cubic carbon (Fd-3m, cubic), C-Si pair (C_i–Si_C), charge +1, spin 1/2, about Cs symmetry, nucleus: C with 4 C at 1.51 to 1.55 Å, 2.3 Å from the atom with the most spin, mean of 2 alike by DD-PBE0 on HSE06 geometries -> isotropic ¹³C hyperfine coupling a 30.4 MHz, axial ¹³C hyperfine coupling b (A∥ = a + 2b) 4.51 MHz, net spin on the atom (in its Voronoi cell) 0.034 electrons